First-principles data

According to r²SCAN, VMgCuCaSe₄ (space group Cmc2₁) has a density of 4.93 g/cm^3, a signed distance to the hull of all other phases (positive above) of 126 meV/atom and a cohesive energy (E_coh) of 4.01 eV per atom.

According to r2SCAN+rVV10, Hg₂GeSiAs₄ (space group I4̄) has a density of 6.81 g/cm^3, a signed distance to the hull of all other phases (positive above) of 43 meV/atom, a cohesive energy (E_coh) of 2.84 eV per atom and a DOS(EF) of 0.00 per eV per atom.

At the r²SCAN level, IrCr₃S₆ (space group R3̄) shows a density of 5.25 g/cm^3, a signed distance to the hull of all other phases (positive above) of 41 meV/atom and a cohesive energy (E_coh) of 4.40 eV per atom.

At the r2SCAN+rVV10 level, Mo₂Se₅ (space group P1) shows a density of 5.83 g/cm^3, a signed distance to the hull of all other phases (positive above) of 27 meV/atom and a cohesive energy (E_coh) of 4.26 eV per atom.

According to r²SCAN, TiInYO₅ (space group Pbam) has a density of 5.56 g/cm^3, a signed distance to the hull of all other phases (positive above) of 114 meV/atom and a cohesive energy (E_coh) of 6.15 eV per atom.

According to r2SCAN+U, V₂RuO₅ (space group Cc) has a density of 5.77 g/cm^3 and a signed distance to the hull of all other phases (positive above) of 60 meV/atom.

At the r²SCAN level, BiYSr₂Se₅ (space group P1̄) shows a density of 5.08 g/cm^3, a signed distance to the hull of all other phases (positive above) of 21 meV/atom and a cohesive energy (E_coh) of 4.29 eV per atom.

According to r2SCAN+rVV10, Th3P4-type Th₃Sb₄ has a density of 9.35 g/cm^3 and a cohesive energy (E_coh) of 5.39 eV per atom.

According to r²SCAN, Zn₅N₃ (space group R3̄) has a density of 6.38 g/cm^3, a signed distance to the hull of all other phases (positive above) of 75 meV/atom, a cohesive energy (E_coh) of 2.67 eV per atom and a DOS(EF) of 0.16 per eV per atom.

According to r²SCAN, Ca2LaSnN (space group P4/mmm) has a density of 4.76 g/cm^3, a signed distance to the hull of all other phases (positive above) of -91 meV/atom and a DOS(EF) of 0.03 per eV per atom.

According to r2SCAN+rVV10, Ru₂HfTe₆ (space group Pmn2₁) has a density of 8.36 g/cm^3, a signed distance to the hull of all other phases (positive above) of 40 meV/atom, a cohesive energy (E_coh) of 4.46 eV per atom and a DOS(EF) of 0.12 per eV per atom.

At the r²SCAN level, YTiBO5 (space group P-1) (no spin) shows a density of 4.58 g/cm^3 and a cohesive energy (E_coh) of 6.93 eV per atom.

According to r²SCAN, PtCaO₂ (space group P4/mbm) has a density of 8.14 g/cm^3 and a cohesive energy (E_coh) of 5.15 eV per atom.

At the r²SCAN level, La2Mo2O9 (space group P1) shows a density of 5.49 g/cm^3, a signed distance to the hull of all other phases (positive above) of 18 meV/atom and a cohesive energy (E_coh) of 6.31 eV per atom.

According to r²SCAN, AlGe5 (space group C2/m) has a density of 4.92 g/cm^3, a signed distance to the hull of all other phases (positive above) of 32 meV/atom, a cohesive energy (E_coh) of 3.80 eV per atom and a DOS(EF) of 0.07 per eV per atom.

At the r²SCAN level, NbO₅P (space group Cc) shows a density of 3.76 g/cm^3, a signed distance to the hull of all other phases (positive above) of 11 meV/atom and a cohesive energy (E_coh) of 6.11 eV per atom.

At the r2SCAN+U+rVV10 level, TiO₇N₂ (space group P2₁/m) shows a density of 2.59 g/cm^3.

According to r2SCAN+rVV10, Cs4Os2O3Br9 (space group I4/mmm) has a density of 4.86 g/cm^3, a signed distance to the hull of all other phases (positive above) of 28 meV/atom and a cohesive energy (E_coh) of 3.57 eV per atom.

According to r2SCAN+rVV10, Ga₆CdGeAs₈ (space group F4̄3m) has a density of 5.35 g/cm^3, a signed distance to the hull of all other phases (positive above) of 48 meV/atom, a cohesive energy (E_coh) of 3.32 eV per atom and a DOS(EF) of 0.04 per eV per atom.

According to r²SCAN, Fe₃Sc₂Si₃ (space group P4/nmm) has a density of 4.88 g/cm^3, a signed distance to the hull of all other phases (positive above) of 91 meV/atom, a cohesive energy (E_coh) of 5.00 eV per atom and a DOS(EF) of 0.48 per eV per atom.

At the r²SCAN level, Ti2MoC3 (space group Pnma) shows a density of 6.21 g/cm^3, a signed distance to the hull of all other phases (positive above) of 78 meV/atom, a cohesive energy (E_coh) of 6.99 eV per atom and a DOS(EF) of 0.28 per eV per atom.

According to r2SCAN+rVV10, SiTeS₄ (space group P1) has a density of 2.82 g/cm^3.

According to r²SCAN, Ru₁₀Sr₁₁O₃₃ (space group P1̄) has a density of 6.19 g/cm^3, a signed distance to the hull of all other phases (positive above) of 18 meV/atom and a cohesive energy (E_coh) of 5.32 eV per atom.

At the r2SCAN+rVV10 level, Au₃RhSb₂ (space group P1) shows a density of 13.14 g/cm^3, a signed distance to the hull of all other phases (positive above) of 59 meV/atom, a cohesive energy (E_coh) of 4.00 eV per atom and a DOS(EF) of 0.24 per eV per atom.

At the r²SCAN level, GaZnMn₆Nb₆Si₄ (space group P6̄2m) shows a density of 6.99 g/cm^3, a signed distance to the hull of all other phases (positive above) of 43 meV/atom, a cohesive energy (E_coh) of 4.95 eV per atom and a DOS(EF) of 0.36 per eV per atom.

According to r2SCAN+U, marokite-type Mn₃O₄ has a density of 5.32 g/cm^3 and a signed distance to the hull of all other phases (positive above) of 42 meV/atom. In the lab, Mn3O4 (hausmannite, I41/amd) shows a density of 4.7 g/cm³ (printed as specific gravity).

According to r²SCAN, NbSiO4 (space group P1) has a density of 3.77 g/cm^3, a signed distance to the hull of all other phases (positive above) of 40 meV/atom, a cohesive energy (E_coh) of 6.61 eV per atom and a DOS(EF) of 0.08 per eV per atom.

At the r²SCAN level, CuMgMo2N3 (space group R-3m) shows a density of 7.40 g/cm^3, a signed distance to the hull of all other phases (positive above) of 186 meV/atom, a cohesive energy (E_coh) of 5.04 eV per atom and a DOS(EF) of 0.09 per eV per atom.

According to r2SCAN+U, CrF2 (space group P21/c) has a density of 3.81 g/cm^3. Measurements on it find a density of 3.79 g/cm³ (monoclinic).

At the r2SCAN+U level, Ti₂Sr₂AsF₅ (space group P2/c) shows a density of 4.40 g/cm^3, a signed distance to the hull of all other phases (positive above) of -53 meV/atom and a DOS(EF) of 0.01 per eV per atom.

At the r²SCAN level, Fe₄CrSiB₂ (space group I4/mcm) shows a density of 6.83 g/cm^3, a cohesive energy (E_coh) of 5.11 eV per atom and a DOS(EF) of 0.579 per eV per atom.

At the r2SCAN+U level, Ir₂MnO₅ (space group Pmn2₁) shows a density of 10.05 g/cm^3, a signed distance to the hull of all other phases (positive above) of 67 meV/atom and a DOS(EF) of 0.35 per eV per atom.